First-principles data

Calculations on ZrIrSi3 (I4mm) with PET-OMAD-S (machine-learned potential) yield a Hill-averaged shear modulus G_H of 42.06 GPa, an E_VRH of 116.0 GPa, an elastic stiffness c11 of 197.0 GPa, an elastic stiffness c12 of 133.8 GPa, an elastic stiffness c13 of 124.1 GPa and an elastic stiffness c33 of 290.9 GPa. Calculations on Zr3TiC4 (Pm-3m) with PET-OMAD-S (machine-learned potential) yield a Hill-averaged shear modulus G_H of 145.4 GPa, an E_VRH of 356.4 GPa, a maximum phonon frequency at Γ (simulation cell) of 564.5 1/cm, a mixing energy relative to ZrC and TiC in the Fm-3m structure of 66.79 meV/atom, a Hill-averaged Poisson ratio of 0.225 and a longitudinal sound velocity v_l (polycrystalline) of 8.038 km s⁻¹.